[r2SCAN] migration of Ti atoms along the symmetric Σ7 [-111] tilt grain boundary on the (321) plane in fcc Al (remark: this method missed its lab check): migration barrier of the Ti interstitial or interstitialcy (along [-111]) = 1.34 eV, migration barrier of the Ti interstitial or interstitialcy (along [1-45]) = 1.34 eV